Calculated properties

crystal  symmetry  theory  result
Re2CoSn3  Cmmm  HSE06  DOS near EF (about ±0.4 eV) 0.406 states/eV per atom
V₂IrC  R3m  PBEsol  c13 173.2 GPa; c33 582.4 GPa; c44 139.3 GPa; Voigt-Reuss-Hill Poisson ratio ν_VRH 0.271; longitudinal wave velocity of the polycrystalline aggregate 6.698 km/s; speed of sound (shear waves, polycrystal) 3.754 km/s